Compound, Symmetry, Functional, Result
rhombohedral HgSiF6 (mercuric silicofluoride), "R-3, rhombohedral", hybrid DFT (HSE06), lowest optical-branch frequency at the BZ center (negative for an imaginary mode) 91.14 1/cm
LiCuGa2Se3S, Cm, r²SCAN+D3(BJ)-ATM, excess enthalpy over a mechanical mixture of I-42m LiCuGa2Se4 and I-42m LiCuGa2S4 2.944 meV/atom
rhombohedral K3AuSeS, "R3c, rhombohedral", r²SCAN+D3(BJ), "lowest optical-branch frequency at the BZ center (negative for an imaginary mode) 50.30 1/cm; orientationally averaged electronic relative permittivity εr,∞ 3.473; n∞ (orientational average) 1.863; ne − no 0.347"
cubic TaIn, "P213, cubic", hybrid DFT (HSE06), calculated band gap 0.00 eV